Simulation summary

r2SCAN predicts that Ta2H in P42 has a magnetic moment of 0.00 μB per atom.
r2SCAN predicts that MoF3 in Pnma has a magnetic moment of 0.00 μB per atom.
r2SCAN predicts that lithium manganese(III) oxide (LiMnO2) in I4_1/a, #88 has a magnetic moment of 0.00 μB per atom.
r2SCAN+U+rVV10 predicts that NaFe2O4 in P-1 has a magnetic moment of 0.00 μB per atom.
r2SCAN predicts that Rb2Ba2Bi4O11 in Pmm2, #25 has a magnetic moment of 0.00 μB per atom.
r2SCAN predicts that Na2La2SnGe in Pmm2, #25 has a magnetic moment of 0.00 μB per atom.
PBE predicts that tantalum phosphide (TaP) in P-6m2, #187 has a magnetic moment of 0.00 μB per atom.
r2SCAN gives K2OsTaO6 in P4/mmm, #123 a magnetic moment of 0.00 μB per atom.
r2SCAN+rVV10 predicts that Hf4SnI4 in Ibam, #72 has a magnetic moment of 0.00 μB per atom.
r2SCAN predicts that Ir3Hg2Zn in P4/mmm has a magnetic moment of 0.00 μB per atom.
r2SCAN predicts that Hf3Ni2Os3B2 in Pmc2_1, #26 has a magnetic moment of 0.04 μB per atom.
PBE gives orthorhombic perovskite EuHfO3 a magnetic moment of 0.00 μB per atom.
r2SCAN predicts that Cs2Hg3In in R-3m, #166 has a magnetic moment of 0.00 μB per atom.
r2SCAN gives LaPd2Al3 in P6/mmm a magnetic moment of 0.00 μB per atom.
r2SCAN gives CaFe4S2 in P42/mnm a magnetic moment of 1.51 μB per atom.
r2SCAN+rVV10 predicts that LiOH·H2O in Pm, #6 has a magnetic moment of 0.00 μB per atom.
r2SCAN+rVV10 gives CsBi2O3I in R3m, #160 a magnetic moment of 0.00 μB per atom.
r2SCAN+U gives Cs2MgVF6 in Fm-3m, #225 (remark: the magnetic order is undecided) a magnetic moment of 0.30 μB per atom.
r2SCAN predicts that Cs3KO2 in R-3m has a magnetic moment of 0.00 μB per atom.
HSE06 predicts that NaF in R3m has a magnetic moment of 0.00 μB per atom.
r2SCAN gives KMnGe in P4/nmm, #129 a magnetic moment of 1.33 μB per atom.
r2SCAN+U predicts that Ni7Ti2O11 in C2/m, #12 has a magnetic moment of 0.00 μB per atom.
r2SCANh predicts that RaTiO3 in R-3, #148 has a magnetic moment of 0.00 μB per atom.
r2SCAN gives Sc6FeTe2 in P-62m, #189 a magnetic moment of 0.24 μB per atom.
PBE predicts that URu2Sb in P63/mmc has a magnetic moment of 0.00 μB per atom.
r2SCAN+U gives NiTcO3 in Pnna, #52 a magnetic moment of 0.00 μB per atom.
r2SCAN+rVV10 gives Cs3BAs2 in C2/c a magnetic moment of 0.00 μB per atom.
r2SCAN gives Ni2O2F in P-1, #2 a magnetic moment of 0.00 μB per atom.
r2SCAN predicts that CoNi5 in R32, #155 has a magnetic moment of 0.93 μB per atom.
PBE gives K3PO4 in Pmmn a magnetic moment of 0.00 μB per atom.
PBE gives potassium lead sulfate (K2Pb(SO4)2) in R-3m, #166 a magnetic moment of 0.00 μB per atom.
r2SCAN gives Y2Fe3Ni in R-3m a magnetic moment of 1.05 μB per atom.